Calculated properties

AgCuS<sub>4</sub>Sc<sub>2</sub> in #82, superlattice period 1 + 1; PBEsol; harmonic mean of the directional hole effective masses: 1.289 m₀; median optical transition energy: 3.938 eV
AsMgPSi in #81, superlattice period 2 + 2; PBEsol+D3(BJ); harmonic mean of the directional hole effective masses: 0.288 m₀
AsB<sub>4</sub>P<sub>2</sub>Sb in #6, superlattice period 2 + 2; PBEsol (remark: doubtful: the gap is so narrow that the bands may be inverted); harmonic mean of the directional hole effective masses: 0.340 m₀
Ga<sub>2</sub>O<sub>8</sub>PV in #81, superlattice period 1 + 1; PBEsol (remark: doubtful); harmonic mean of the directional hole effective masses: 6.293 m₀